First-principles data

crystal & symmetry & system & theory & remark & result \\
\hline
zinc blende SiGe & - & silicon-site copper, 1/27 substitution & DFT (r2SCAN) & doubtful & net spin magnetic moment per cell 0.249 μB; highest spin magnetic moment among all atomic sites 0.029 μB \\
CoGaSn & F-43m & gallium-site zinc, 1/8 substitution & hybrid DFT (HSE06) & - & substitutional energy 0.46 eV \\
Mg2Mo3O8 & P63mc & Cu substituting for Mg (6-fold site), 1 in 4 & AM05 & doubtful: it includes the strain energy of another functional's geometry & substitutional energy 4.97 eV \\
strontium tin oxide (SrSnO3) & Imma & oxygen-site silicon (3-fold site), 1/18 substitution & PBEsol+D3(BJ) & doubtful: it includes the strain energy of another functional's geometry & substitutional energy 7.93 eV \\
Y6RuGa2 & P-62m & - & optPBE-vdW & doubtful: it includes the strain energy of another functional's geometry & enthalpy of formation -0.43 eV per atom \\
Pd2B & Pnnm & palladium-site germanium, 1/16 substitution & r²SCAN+SOC & doubtful: it includes the strain energy of another functional's geometry & substitutional energy 2.30 eV \\
SrOs2O6 & P-31m & (11-20) slab, t_film = 10.6 Å & HISS+SOC & doubtful: the cells may differ in a second way, such as a distortion that only some of them made, so their differences needn't come from the stated change & theoretical smallest direct gap 0.860 eV \\
Y2NO & R-3m & nitrogen-site carbon, 1/7 substitution & r²SCAN+D3(BJ)-ATM & - & electronic DOS in a window of about ±0.4 eV centered on the Fermi energy 0.236 states/eV per atom \\